First-principles data

ωB97M-V//ωB97X-D3(BJ) run on gas-phase dissociation Cu(hfac)(vtms)⁺ → Cu(hfac) + SiMe3(vinyl)⁺, hfac: hexafluoroacetylacetonato, vtms: vinyltrimethylsilane (remark: not checked against measurements; the double hybrid and the other functionals disagree) finished: 0 K dissociation energy = 2.59 eV
ωB97M-V//ωB97X-D3(BJ) run on gas-phase unimolecular decomposition of the MoOCl(OH) cation to the MoOCl cation and neutral OH (remark: not checked against measurements) finished: 0 K dissociation energy = 4.10 eV
ωB97M-V//ωB97X-D3(BJ) run on gas-phase elimination of atomic oxygen from PbOF2⁺ yielding PbF2⁺ (remark: not checked against measurements) finished: 0 K dissociation energy = 1.00 eV
ωB97M-V//ωB97X-D3(BJ) run on gas-phase dissociation AlMe2(OPh)⁻ → AlMe2 + OPh⁻ (remark: not checked against measurements) finished: 0 K dissociation energy = 2.36 eV
ωB97M-V//ωB97X-D3(BJ) run on gas-phase dissociation Rh(C5Me5)(CO)⁻ → Rh(C5Me5)⁻ + CO (remark: not checked against measurements) finished: 0 K dissociation energy = 2.58 eV
ωB97M-V//ωB97X-D3(BJ) run on the gas-phase dissociation RuCp(SiH3)(CO)2⁻ → Ru(SiH3)(CO)2⁻ + Cp (remark: not checked against measurements) finished: 0 K dissociation energy = 3.02 eV
ωB97M-V//ωB97X-D3(BJ) run on gas-phase dissociation Sn(acac)2⁻ → Sn(acac)⁻ + acac, acac: acetylacetonato (remark: not checked against measurements; a ground state's spin is unsure) finished: 0 K dissociation energy = 3.55 eV
ωB97M-V//ωB97X-D3(BJ) run on gas-phase elimination of atomic chlorine from HfCl(NH3)⁺ yielding Hf(NH3)⁺ (remark: not checked against measurements; spin-contaminated) finished: 0 K dissociation energy = 5.01 eV